Compound, Symmetry, Case, Method, Theoretical energy band gap [eV]
Ba1 Cl2 O6 (010), Fdd2, 6.7 Å thick film, r2SCAN meta-GGA, 5.90